{"formula": "La2Pt4ZnAl3", "sg": "P-4m2", "xc": "r2SCAN", "permittivity at 633 nm (ε1)": -6.6, "permittivity at 633 nm (ε2)": 13}
{"formula": "Mg2Pd5As2", "sg": "P4/mmm", "xc": "r2SCAN", "unscreened plasma energy of free electrons [eV]": 3.98, "least unscreened plasma energy over polarisations [eV]": 3.75, "lowest plasmon [eV]": 12.78, "plasmonic quality −ε1/ε2 at 633 nm": 0.62, "sunlight absorbed by an opaque piece [%]": 37, "daylight through a 10 nm film [%]": 27}
{"formula": "CaFeOS", "sg": "P6_3mc", "xc": "r2SCAN", "field gradient Vzz (Ca) [×10²¹ V/m²]": 3.87, "field gradient's asymmetry (Ca)": 0.04, "quadrupole coupling size (Ca) [MHz]": 3.82, "highest NQR line (Ca) [MHz]": 0.818, "field gradient Vzz (Fe) [×10²¹ V/m²]": 9.67, "field gradient's asymmetry (Fe)": 0.86}
{"formula": "Cs5AsP4Se12", "sg": "P42/m", "xc": "r2SCAN+rVV10", "mean Bader charge (Cs) [e]": 0.81, "mean Bader charge (As) [e]": 0.67, "mean Bader charge (P) [e]": 0.45, "mean Bader charge (Se) [e]": -0.54}